| compound | case | theory | remark | result |
|---|---|---|---|---|
| low-density amorphous InGaZnO4 (4.75 g/cm³) | O atom (neighbours Zn at 1.97 Å (which has 4 O), In at 2.03 Å (4 O), In at 2.15 Å (6 O)), quenched sample no. 3, free of defects, convolved with a 1 eV broadening function, energies calibrated on the observed peak of ZnO | LAK with a full core hole on r2SCAN geometries | such values missed their lab check; a learned potential made the glass | photon energy at which the O K-edge absorption cross section first reaches 0.25 Mb 530.59 eV; centre of gravity of the oxygen K-edge X-ray absorption spectrum over 528–548 eV 537.95 eV; O K-edge NEXAFS peak position (1st of 3) 532.9 eV; absorption peak position E_peak at the O K edge (peak 2 of 3) 534.7 eV; energy of the 3rd of 3 peaks in the O K-edge XAS spectrum 542.7 eV |
| amorphous mixed oxide of indium, gallium and zinc in the atomic proportions 2:2:1 | O atom (neighbours Zn at 1.91 Å (which has 4 O), Zn at 1.98 Å (3 O), In at 2.11 Å (6 O)), quenched sample no. 3, free of defects, convolved with a 1 eV broadening function, energies calibrated on the observed peak of ZnO | r2SCAN with half a core hole | such values missed their lab check; a learned potential made the glass | photon energy at which the O K-edge absorption cross section first reaches 0.25 Mb 531.29 eV; centre of gravity of the oxygen K-edge X-ray absorption spectrum over 528–548 eV 538.51 eV; O K-edge NEXAFS peak position (1st of 3) 533.2 eV; absorption peak position E_peak at the O K edge (peak 2 of 3) 538.1 eV; energy of the 3rd of 3 peaks in the O K-edge XAS spectrum 543.5 eV |
| amorphous Ga2O3 | O atom (neighbours Ga at 1.87 Å (which has 4 O), Ga at 1.91 Å (4 O), Ga at 1.94 Å (4 O); 2.06 Å from the defect) at an O vacancy (charge +2; the missing O was bonded to 3 Ga; nearest metals Ga at 1.9 Å, Ga at 2.0 Å, Ga at 2.1 Å, Ga at 2.7 Å and Ga at 2.9 Å), 1 eV broadening, energy scale calibrated to ZnO's measured peak | r2SCAN with a full core hole | such values missed their lab check; a learned potential made the glass | photon energy at which the O K-edge absorption cross section first reaches 0.25 Mb 532.79 eV; centre of gravity of the oxygen K-edge X-ray absorption spectrum over 528–548 eV 538.66 eV; O K-edge NEXAFS peak position (1st of 2) 534.1 eV; absorption peak position E_peak at the O K edge (peak 2 of 2) 537.4 eV |
| amorphous In-Ga-Zn oxide (In:Ga:Zn = 3:1:2) | O atom (neighbours Ga at 1.86 Å (which has 5 O), Zn at 1.96 Å (4 O), In at 2.08 Å (6 O); 2.16 Å from the defect) at an O vacancy (charge +2; the missing O was bonded to 2 In and 1 Ga; nearest metals In at 2.2 Å, In at 2.5 Å, Ga at 3.0 Å, Ga at 3.1 Å and In at 3.3 Å), 1 eV broadening, energy scale calibrated to ZnO's measured peak | r2SCAN with a full core hole | such values missed their lab check; a learned potential made the glass; includes a lasting rearrangement of the glass | photon energy at which the O K-edge absorption cross section first reaches 0.25 Mb 531.78 eV; centre of gravity of the oxygen K-edge X-ray absorption spectrum over 528–548 eV 538.32 eV; O K-edge NEXAFS peak position (1st of 2) 534.5 eV; absorption peak position E_peak at the O K edge (peak 2 of 2) 539.1 eV |